Computed values

CrMn2Ni [P4/mmm]; optB88-vdW (remark: doubtful); mean density of states in a window of roughly ±0.2 eV centred on E_F: 0.884 states/eV per atom; mean carrier speed at the Fermi energy: 2.106 10⁵ m/s; degree of spin polarisation around E_F: -55.81 %; maximum local spin moment: 2.387 μB